formula; case; method; remark; result
oxygen interstitial close to the amorphous HfO2/amorphous InGaZnO4 interface; 1.1 Å into the amorphous HfO2 from interface 2, bonded to 1 Hf + 1 O + 1 Zn at charge +2, bonded to 3 Hf at charge -2; DFT (r2SCAN); "one site in one model; the glass itself may hold the carrier; the same calculation in HSE06 missed its lab check"; (0/-2) charge transition level above the VBM of amorphous InGaZnO4 1.44 eV
N in place of O with additional H near the interface of amorphous SiO2 atop amorphous InGaZnO4 in model 2; within non-crystalline InGaZnO4, 6.4 Å from interface no. 1; DFT (r2SCAN); "one site in one model; the glass itself may hold the carrier; includes a wider rearrangement of the stack; an unsure charge correction; its depth differs with its charge; the same calculation in HSE06 missed its lab check"; (+5/0) charge transition level above the VBM of amorphous InGaZnO4 0.68 eV
C on O's site with added H near the interface of amorphous Al2O3 on amorphous InGaZnO4; 2.8 Å into the amorphous InGaZnO4 from interface 1; DFT (r2SCAN); "one site in one model; one charge is only metastable; the glass itself may hold the carrier; the passivant doesn't stay bonded at the defect; includes a wider rearrangement of the stack; an unsure charge correction; its depth differs with its charge; the same calculation in HSE06 missed its lab check"; "(+7/+5) charge transition level above the VBM of amorphous InGaZnO4 1.93 eV; (+7/+3) charge transition level above the VBM of amorphous InGaZnO4 1.76 eV; (+5/+4) charge transition level above the VBM of amorphous InGaZnO4 2.19 eV"